Simulation summary

1. GeIn$_4$S$_3$ [I4/mmm, No. 139], hole transport: r²SCAN + spin-orbit coupling (remark: The undoped crystal's own electrons and holes change the coefficient by 10 μV/K or more up to 10²¹ per cm³ at 300 K, up to 10²¹ at 600 K and up to 10²¹ at 900 K, and the second set's often at heavier doping and lower temperature too. Those values, of which some even have their sign reversed, hang on the overlap, and on giving electrons and holes the same relaxation time. r2SCAN can close a real gap. HSE06 gives these bands no gap) thermoelectric power at 300 K and a carrier density of 1e+18 cm⁻³ -3 uV/K, thermoelectric power at 300 K and a carrier density of 1e+19 cm⁻³ -3 uV/K, thermoelectric power at 300 K and a carrier density of 1e+20 cm⁻³ -3 uV/K, thermoelectric power at 300 K and a carrier density of 1e+21 cm⁻³ -4 uV/K